Calculated properties

InCr2As3 (space group Pmm2, no. 25) by r2SCAN+rVV10 -> ρ_calc 6.05 g/cm³, energy relative to the most stable decomposition products 70 meV per atom, energy of cohesion 3.54 eV atom⁻¹, D(EF) 0.13 per eV per atom
W5Si2 (space group P4/nmm, no. 129) by DFT (r2SCAN) -> volume per atom 14.8 A^3/atom
YMg2O6P (space group P212121, no. 19) by r2SCAN+rVV10 -> ρ_calc 3.82 g/cm³, energy relative to the most stable decomposition products 92 meV per atom, energy of cohesion 5.99 eV atom⁻¹
Mn2CoZnMgLiO8 (space group P212121, no. 19) by r2SCAN+U -> volume per atom 9.8 A^3/atom
NiK2N2H2 (space group C2/m, no. 12), start: HSE06 by spin-polarised G0W0@HSE06 -> E(lowest unoccupied d) − E_CBM (G₀W₀/HSE06) 0.00 eV
half-Heusler TiFeTe by DFT (r2SCAN) -> volume per atom 16.6 A^3/atom
Sn3GeTe4 (space group I4/mmm) by r2SCAN+rVV10 -> formation energy per atom -0.04 eV atom⁻¹
CsPF6 (space group F-43m) by DFT (r2SCAN) -> magnetic moment 0.00 μB/atom
ScOBr (space group R-3m, no. 166) by r2SCAN+rVV10 -> shear modulus G 24 GPa, E-modulus 62 GPa
Mn2RhGe (space group P4/mmm) by DFT (r2SCAN) -> magnetic moment 0.00 μB/atom
Zn3VO5 (space group P-1) by r2SCAN+U -> formation energy per atom -1.90 eV atom⁻¹
CoRh2O4 (space group Fd-3m), double counting: following, bands: pbesol, kelvin: 600 by PBEsol+DMFT at 600 K -> magnetic-ion contribution to the states at the poorer edge of that gap 11 %
Fe6Ba2O11 (space group P-6, no. 174) by r2SCAN+U -> magnetic moment 0.00 μB/atom
CuV2Se4 (space group Fd-3m), j: 0.4, double counting: fixed, bands: r2scan, kelvin: 600 by r2SCAN+DMFT at 600 K with J = 0.4 eV and a fixed double counting -> minimum of the magnetic-ion character at the VBM and at the CBM (DMFT, 0 if gapless or if the gap is set by a wide band) 0.00 %
ZnLi2Ge (space group F-43m, no. 216) by DFT (r2SCAN) -> bulk modulus B0 56 GPa
Sr2Pb (space group Pnma) by DFT (r2SCAN) -> bulk modulus B0 25 GPa